## TlNbO4 (010) surface (P2/c, no. 13)
r²SCAN results
specific surface energy: 0.6 J/m²

## Ba2MgHgP2F2 (100) surface (P-4m2, no. 115)
r²SCAN+rVV10 results
specific surface energy: 0.9 J/m²

## Li31MnO8Cl16 (P4mm, no. 99)
r²SCAN results
remark: the magnetic order is undecided
net magnetic moment μ: 0.1 Bohr magnetons per atom

## La2GaAlO6 (R-3, no. 148)
HSE results
calculated direct gap E_g^dir: 5.96 eV
calculated electronic band gap E_g with SOC included: 5.89 eV
ρ: 6.92 g cm⁻³
energy above the lowest-energy combination of other phases: 12 meV/atom

## Zn3Se2S (100) surface (Cmc21, no. 36)
r²SCAN+rVV10 results
specific surface energy: 0.5 J/m²

## K3PtHS2O6Cl2 (Cmc21, no. 36)
GW (G₀W₀@r²SCAN) results
calculated electronic band gap: 6.0 eV

## TiVInC (P63mc, no. 186), neutral carbon vacancy (Vac_C), C-rich conditions
r²SCAN results
formation energy: 3.1 eV

## Sc2HfC2I (P63/mmc, no. 194)
r²SCAN results
E_f: -0.9 eV/atom

## SmBO3 (Pnma, no. 62)
HSE results
remark: 4f levels left out
calculated direct gap E_g^dir: 6.47 eV

## VMoC (P31m)
r²SCAN results
net magnetic moment μ: 0.0 Bohr magnetons per atom

## RhTa2O6 (P42/mnm, no. 136)
r²SCAN results
maximum on-site magnetic moment: 0.62 μB
J_s: 0.00 T
energy advantage of parallel spin alignment over the best alternative arrangement: -32 meV per magnetic atom

## Cu2Zn3Br8 (P-4, no. 81)
r²SCAN+rVV10 results
E_f: -0.7 eV/atom

## LaSiO3F (P-62c, no. 190)
r²SCAN results
ρ: 4.93 g cm⁻³
energy above the lowest-energy combination of other phases: -5 meV/atom
E_coh: 6.64 eV/atom

## kyanite (Al2SiO5) (P-1)
r²SCAN+rVV10 results
ρ: 3.69 g cm⁻³
energy above the lowest-energy combination of other phases: -12 meV/atom
E_coh: 6.58 eV/atom
expt.: density = 3.63 g/cm³ (kyanite)

## NaSc6SiBr12 (R-3, no. 148)
r²SCAN results
bulk modulus: 22 GPa

## Pd4Cu5 (I4/mmm, no. 139)
r²SCAN results
average volume per atom: 13 A^3/atom

## CaLa3Ga4 (001) surface (Pmmn, no. 59), another termination
GGA-PBEsol results
workfunction: 2.6 eV

## Bi3FeO7 (010) surface (P21, no. 4)
r²SCAN+U+rVV10 results
remark: perhaps lowered by a distortion
specific surface energy: 0.8 J/m²

## cubic ZrO2 (Fm-3m)
r²SCAN results
ρ: 6.21 g cm⁻³
energy above the lowest-energy combination of other phases: 56 meV/atom
E_coh: 7.46 eV/atom
expt.: density = 6.09 g/cm³ (cubic, approximate); ZrO2 (phase not stated): cohesive energy = 7.573 eV per atom (heats of formation)

## LiSr4SiS4 (Pban, no. 50), neutral sulfur vacancy (V_S), S-rich conditions
r²SCAN results
formation energy: 5.1 eV

## BeGaAlSbAsTe (P3m1, no. 156)
r²SCAN+rVV10 results
ρ: 4.84 g cm⁻³
E_coh: 3.54 eV/atom

## CsSc4FeIrTe2 (P4/mmm, no. 123)
GGA-PBEsol results
shear modulus G: 28 GPa
E: 69 GPa

## AgTaS3 (023) surface (Cmcm, no. 63)
r²SCAN+rVV10 results
specific surface energy: 0.5 J/m²

## LiCoC4O4 (P-43m, no. 215)
r²SCAN results
ρ: 1.72 g cm⁻³
energy above the lowest-energy combination of other phases: 338 meV/atom
E_coh: 5.66 eV/atom

## MnTi2O6 (P21/c, no. 14)
r²SCAN results
E_f: -2.9 eV/atom

## CoNi3 (I4/mmm, no. 139)
r²SCAN results
ρ: 9.25 g cm⁻³
energy above the lowest-energy combination of other phases: 25 meV/atom
E_coh: 4.66 eV/atom
DOS at E_F: 1.17 per eV per atom

## Cu2Ni2Mo3O12 (C2/c, no. 15), element: Cu, temperature: 600, vacancies: 0
PET-OMat corrected by r²SCAN+U, by classical dynamics results
remark: an upper limit
log₁₀ D*_Cu (600 K, perfect crystal, value or upper limit): -8.28 log₁₀ of cm²/s
base-10 logarithm of the copper ion conductivity (or its upper limit) in the pristine crystal at 600 K from molecular dynamics using a DFT-corrected interatomic potential: -3.74 S/cm

## Ag8PbMg16CdGa6S32 (P-42m, no. 111), carriers: electrons
HSE results
minimum vertical separation between the two lowest conduction bands near the CBM (HSE06, up to 5 eV): 1.42 eV

## Rb2NaLiSrCa3I12 (C2, no. 5)
r²SCAN+rVV10 results
average volume per atom: 43 A^3/atom

## Ta2NbRu (211) surface (Fm-3m, no. 225)
r²SCAN results
workfunction: 3.9 eV

## cubic Ca2Sn (Fm-3m, no. 225)
HSE results
calculated electronic band gap: 1.0 eV
expt.: Ca2Sn (Pnma): band gap = 0.9 eV (298 K)

## CdIn2Zr2S8 (Imm2)
r²SCAN+rVV10 results
bulk modulus: 56 GPa